grain-boundary Ru in fcc Cu (Σ13 symmetric tilt, plane (510), axis [001]) (replacing Cu, 3.07 solute atoms per nm²) was studied in PBEsol + Landauer transport (remark: the same calculation in r2SCAN missed its lab check on pure metals' clean boundaries; what a magnetic solute adds depends strongly on the functional; the functionals differ on the solute's moment; may not be converged; its magnetic state is unsure), where its spin-up resistance-area product equals 0.874 fΩ m² and its spin-down RA product equals 0.873 fΩ m².

Within PBEsol + Landauer transport, Co at the Σ9 (114)[1-10] symmetric tilt grain boundary in fcc Ir (substituting for Ir, 3.19 solute atoms per nm²) (remark: the same calculation in r2SCAN missed its lab check on pure metals' clean boundaries; a lower structure may exist; the functionals differ widely on the added resistance; what a magnetic solute adds depends strongly on the functional; may not be converged) is found to have a spin-up resistance-area product of 1.12 fΩ m² and a spin-down RA product of 1.13 fΩ m².